DFT results

Sr2AuN in Cmcm by Meep, on r2SCAN -> wire-grid extinction ratio at 193 nm 7.0 dB, wire-grid transmittance at 193 nm 25 %
pseudobrookite-type CoTi2O5 by Boltzmann equation in the hybrid HSE06 -> share of the lattice thermal conductivity that is tunnelling between modes at 300 K by the Boltzmann equation in HSE06 8.66 %, mean width of the phonons, as a share of their frequency, at 300 K by the Boltzmann equation in HSE06 3.33 %
Tm2S3 in Pnma, orthorhombic by r2SCAN+rVV10 -> density 7.09 g/cm³, energy above competing phases -32 meV/atom [experimental value: density 6.83 g/cm³ (III, Sb2S3 type, single crystal, directly measured density)]
Fe9Co7 in Pm-3m, cubic by r2SCAN -> energy of formation -0.20 eV per atom
HgCd2Te3 in Cmc2_1, orthorhombic by r2SCAN -> energy of formation -0.44 eV per atom
YMgCo2Ni2 in Imm2, orthorhombic by r2SCAN, with independent particles -> film's extinction coefficient k at 193 nm 2.11, film's refractive index n at 193 nm 0.93
SnNb2O6 in C2/c, monoclinic by HSE06 (remark: without LO-TO splitting) -> top optical phonon 919 cm⁻¹
Hf4C3O in R-3m by r2SCAN -> energy of formation -1.50 eV per atom
Li2SiS3 in Cc, monoclinic by r2SCAN+rVV10 -> energy of formation -1.21 eV per atom
Ba2AsBr in R-3m, rhombohedral by r2SCAN -> net moment 0.00 μB per atom
Bi4CdSe7 in P21/m by r2SCAN+rVV10 -> energy of formation -0.48 eV per atom
tetragonal Pt3Al in P4/mbm, tetragonal by G0W0@r2SCAN -> lifetime of electrons at 2 eV by G0W0 7.9 fs, inelastic mean free path of electrons at 2 eV by G0W0 5.0 nm, inelastic mean free path of electrons at 5 eV by G0W0 2.4 nm, lifetime of holes at 2 eV by G0W0 4.9 fs, inelastic mean free path of holes at 2 eV by G0W0 1.0 nm